First-principles data

Q: What does transition-state theory with Eckart tunneling on PW6B95-D3(BJ)//ωB97X-D3(BJ) give for the gas-phase oxidative addition of SiH₂Cl₂ to IrCl(CO)₂ to form Ir(SiH₂Cl)Cl₂(CO)₂ (remark: the same calculation in ωB97M-V missed its lab check on rates; overstated, as the saddle lies below the reactants; may be far slower at low pressure)?
A: The log10 of the rate constant in cm³ molecule⁻¹ s⁻¹ (100 °C, high-pressure limit) is -11.1, the log10 of the rate constant in cm³ molecule⁻¹ s⁻¹ (200 °C, high-pressure limit) is -12.1, the log10 of the rate constant in cm³ molecule⁻¹ s⁻¹ (300 °C, high-pressure limit) is -12.7 and the log10 of the rate constant in cm³ molecule⁻¹ s⁻¹ (400 °C, high-pressure limit) is -13.1.

Q: What does transition-state theory with Eckart tunneling on PBE0-D3(BJ)//ωB97X-D3(BJ) give for the gas-phase reaction MoOF4 + Si(NH2)4 → MoO(NH2)F3 + SiF(NH2)3 (second reactant: a molecular model of an amino group; surface modeled: silicon nitride) (remark: not checked against measurements; overstated, as the saddle lies below the reactants)?
A: The log10 of the rate constant in cm³ molecule⁻¹ s⁻¹ (100 °C, high-pressure limit) is -14.7, the log10 of the rate constant in cm³ molecule⁻¹ s⁻¹ (200 °C, high-pressure limit) is -14.7, the log10 of the rate constant in cm³ molecule⁻¹ s⁻¹ (300 °C, high-pressure limit) is -14.7 and the log10 of the rate constant in cm³ molecule⁻¹ s⁻¹ (400 °C, high-pressure limit) is -14.7.

Task: estimate the transition-state theory with Eckart tunneling on PBE0-D3(BJ)//ωB97X-D3(BJ) result for the metathesis reaction SiH₃N(CH₃)₂ + Al(CH₃)₂Cl → SiH₂ClN(CH₃)₂ + AlH(CH₃)₂ in the gas phase (remark: not checked against measurements).
Answer: log10 of the rate constant in cm³ molecule⁻¹ s⁻¹ (100 °C, high-pressure limit) -20.8, log10 of the rate constant in cm³ molecule⁻¹ s⁻¹ (200 °C, high-pressure limit) -19.7, log10 of the rate constant in cm³ molecule⁻¹ s⁻¹ (300 °C, high-pressure limit) -19.0 and log10 of the rate constant in cm³ molecule⁻¹ s⁻¹ (400 °C, high-pressure limit) -18.5

Q: What does transition-state theory with Eckart tunneling on r2SCAN-D4//ωB97X-D3(BJ) give for the gas-phase abstraction GeCl4 + H → GeCl3 + HCl?
A: The log10 of the rate constant in cm³ molecule⁻¹ s⁻¹ (100 °C, high-pressure limit) is -11.4, the log10 of the rate constant in cm³ molecule⁻¹ s⁻¹ (200 °C, high-pressure limit) is -11.1, the log10 of the rate constant in cm³ molecule⁻¹ s⁻¹ (300 °C, high-pressure limit) is -10.9 and the log10 of the rate constant in cm³ molecule⁻¹ s⁻¹ (400 °C, high-pressure limit) is -10.7.

Task: estimate the transition-state theory with Eckart tunneling on PBE0-D3(BJ)//ωB97X-D3(BJ) result for the gas-phase oxidative addition of HCl to RhCl(PF₃)₂ to form RhHCl₂(PF₃)₂ (remark: the same calculation in ωB97M-V missed its lab check on rates; overstated, as the saddle lies below the reactants; may be far slower at low pressure).
Answer: log10 of the rate constant in cm³ molecule⁻¹ s⁻¹ (100 °C, high-pressure limit) -10.9, log10 of the rate constant in cm³ molecule⁻¹ s⁻¹ (200 °C, high-pressure limit) -11.3, log10 of the rate constant in cm³ molecule⁻¹ s⁻¹ (300 °C, high-pressure limit) -11.6 and log10 of the rate constant in cm³ molecule⁻¹ s⁻¹ (400 °C, high-pressure limit) -11.8

Q: What does transition-state theory with Eckart tunneling on PW6B95-D3(BJ)//ωB97X-D3(BJ) give for the gas-phase ligand exchange Ru(C2H5)Cp(CO)2 + Al(CH3)3 → Ru(CH3)Cp(CO)2 + Al(C2H5)(CH3)2 (remark: not checked against measurements; a lower saddle may exist)?
A: The log10 of the rate constant in cm³ molecule⁻¹ s⁻¹ (100 °C, high-pressure limit) is -33.9, the log10 of the rate constant in cm³ molecule⁻¹ s⁻¹ (200 °C, high-pressure limit) is -30.1, the log10 of the rate constant in cm³ molecule⁻¹ s⁻¹ (300 °C, high-pressure limit) is -27.6 and the log10 of the rate constant in cm³ molecule⁻¹ s⁻¹ (400 °C, high-pressure limit) is -25.9.

Task: estimate the transition-state theory with Eckart tunneling on ωB97M-V//ωB97X-D3(BJ) result for the metathesis reaction AlH(CH₃)₂ + SiH₂Cl₂ → AlH₂(CH₃) + SiHCl₂CH₃ in the gas phase (remark: not checked against measurements).
Answer: log10 of the rate constant in cm³ molecule⁻¹ s⁻¹ (100 °C, high-pressure limit) -25.7, log10 of the rate constant in cm³ molecule⁻¹ s⁻¹ (200 °C, high-pressure limit) -23.5, log10 of the rate constant in cm³ molecule⁻¹ s⁻¹ (300 °C, high-pressure limit) -22.1 and log10 of the rate constant in cm³ molecule⁻¹ s⁻¹ (400 °C, high-pressure limit) -21.0

Task: estimate the transition-state theory with Eckart tunneling on PW6B95-D3(BJ)//ωB97X-D3(BJ) result for the gas-phase silylation HfF4 + SiH2Cl2 → Hf(SiHCl2)F3 + HF (remark: not checked against measurements).
Answer: log10 of the rate constant in cm³ molecule⁻¹ s⁻¹ (100 °C, high-pressure limit) -41.4, log10 of the rate constant in cm³ molecule⁻¹ s⁻¹ (200 °C, high-pressure limit) -35.6, log10 of the rate constant in cm³ molecule⁻¹ s⁻¹ (300 °C, high-pressure limit) -31.8 and log10 of the rate constant in cm³ molecule⁻¹ s⁻¹ (400 °C, high-pressure limit) -29.1